First-principles data

Q: What does r2SCAN meta-GGA give for a (11-20)-oriented surface of anti-CdCl2-type caesium oxide [R-3m, rhombohedral] (18.6 Å film)?
A: The surface energy is 0.23 J/m².

Q: What does DFT-LDA give for a (10-10)-oriented surface of hexagonal rubidium graphite [P6/mmm, hexagonal] (12.9 Å film)?
A: The surface energy is 3.09 J/m².